Simulation summary

[DFT-HSE06] lanthanum telluride La4Te7 [Cmm2, No. 35], point defect Se_Te (5-fold site), on 1 of 21 sublattice sites: average DOS within approximately ±0.4 eV of the Fermi level = 0.127 states/eV per atom
[GFN1-xTB (tight binding)] Ge10SiC [Cm, No. 8], neutral point defect Si_i, calculated in a cell of 36 atoms: average DOS within approximately ±0.4 eV of the Fermi level = 0.099 states/eV per atom
[DFT-PBEsol] AgIn4 intermetallic [I4/m, No. 87], (110)-oriented surface, 19.5 Å thick film: average nearest-neighbor distance = 2.904 Å, film thickness (nucleus to nucleus) = 18.27 Å, shortest interatomic distance d_min = 2.852 Å
[WC] Ru2CoCu2Al5 intermetallic [P4mm, No. 99]: average DOS within approximately ±0.4 eV of the Fermi level = 0.433 states/eV per atom, spin polarization ratio near the Fermi energy = 0.27 %, maximum site-projected spin moment = 0.263 Bohr magnetons
[DFT-PBEsol] strontium palladium silver arsenide SrPdAgAs2 [P4/nmm, No. 129], (100)-oriented surface, 8.8 Å thick film: work function = 4.1 eV
[DFT-HSE06] sodium rhenium fluoride NaReF6 [Fm-3m, No. 225], (110)-oriented surface, 8.9 Å thick film: net magnetic moment μ = 0.2 μB/atom
[TM] Li4Sr2AsPH2 [Amm2, No. 38]: volume = 16 Å3/atom
[HISS] indium mercury selenide In4HgSe3 [Pmn2_1, No. 31], (110)-oriented surface, 12.0 Å thick film: ionisation energy = 4.6 eV
[DFT-PBEsol] MgMn2Rh3 [P4/mmm], (101) surface, 11.4 Å film: surface formation energy = 2.3 J m⁻²
[MACE-MPA-0 (machine-learned potential)] vanadium cobalt nickel silicide V3CoNi2Si3 [P3m1, No. 156] (remark: without LO-TO splitting): maximum zone-center phonon frequency (no LO-TO splitting) = 336 1/cm
[DFT (LDA)] AuN2Te [P-1, No. 2] (remark: doubtful: it includes the strain energy of another functional's geometry): E_f = 0.1 eV/atom
[DFT-r2SCAN] Si [C2/m, No. 12], neutral point defect O_i, 54-atom supercell, referenced to the pure elements: formation energy = -3.3 eV